[AM05] rhombohedral Sn4ZnNi2 (R-3m, rhombohedral) (remark: doubtful: it includes the strain energy of another functional's geometry): heat of formation = -0.21 eV atom⁻¹
[DFT-PBEsol] orthorhombic GaAl5Sr4 (Amm2, orthorhombic): ΘD (elastic) = 289.4 K
[DFT-HSE06] Cd3ZnS3Te (P3m1): calculated VBM–CBM gap = 0.62 eV
[RPA@r²SCAN] orthorhombic TaYN2O (Ima2, orthorhombic) (remark: doubtful: it includes the strain energy of another functional's geometry): energy relative to the Fmmm phase = -39.68 meV atom⁻¹
[DFT-r2SCAN] cubic RhFeTiGe (F-43m, cubic), at the lattice parameters of MnFeRhGe: compression modulus = 253 GPa
[WC] trigonal Eu2H3Br (P-3m1, trigonal): largest on-site spin moment = 6.811 μB
[rev-vdW-DF2] hexagonal CdSnSeTe (P63mc, hexagonal), at the lattice parameters of SnZnSeTe: calculated VBM–CBM gap = 0.26 eV
[DFT-PBEsol] monoclinic GaSc4SeS2 (P2/m, monoclinic): ΘD (elastic) = 430.6 K